Simulation summary

At the HSE06-D3(BJ) on r²SCAN+rVV10 geometries level, an antiparallel bilayer of WSe2 in AbA AcA stacking (sites lettered from the bottom, anions in capitals) (remark: not checked against measurements; sensitive to the layer spacing, which this method didn't relax) shows an energy relative to AbA BaB stacking of 141.60 meV per unit cell. At the HSE06-D3(BJ) on r²SCAN+rVV10 geometries level, a bilayer of MoSSe (Se-Mo-S from the bottom) on MoSSe (S-Mo-Se from the bottom) midway between AbA BaB and AbA CbC stacking (sites lettered from the bottom, anions in capitals) (remark: not checked against measurements; sensitive to the layer spacing, which this method didn't relax) shows an energy relative to AbA BaB stacking of 41.11 meV per unit cell. According to r²SCAN+rVV10, a bilayer of WSSe (S-W-Se from the bottom) on WSSe (Se-W-S from the bottom) in AbA AcA stacking (stacking listed bottom to top, anions in uppercase) (remark: not checked against measurements) has an energy relative to AbA BaB stacking of 69.95 meV per unit cell and an interlayer spacing between the facing atomic planes of 3.689 Å. According to HSE06-D3(BJ) on r²SCAN+rVV10 geometries, a bilayer of WSSe (Se-W-S from the bottom) on MoSe2 midway between AbA BaB and AbA CbC stacking (sites lettered from the bottom, anions in capitals, strained to a common lattice) (remark: not checked against measurements; sensitive to the layer spacing, which this method didn't relax) has an energy relative to AbA BaB stacking of 40.85 meV per unit cell.